rev-vdW-DF2 run on H2O2 adsorption complex on clean Cu(111), molecular adsorbate, areal density 1.14 nm⁻² (remark: at best metastable, as a reacted form is lower in r2SCAN+rVV10) finished: shortest interfacial O-Cu bond, adsorbate O to substrate Cu = 2.23 Å